{"compound": "MgPb2I6", "space_group": "C2/m", "system": "+3% uniaxial strain along [010]", "method": "r²SCAN+D3(BJ)", "lowest zone-centre optic mode frequency (negative when imaginary) [cm^-1]": 15.40}
{"compound": "Nb2 Ni1", "space_group": "I4/mcm", "system": "+1.6% (100) biaxial strain", "method": "MACE-MPA-0 (machine-learned potential)", "lowest zone-centre optic mode frequency (negative when imaginary) [cm^-1]": 101.6}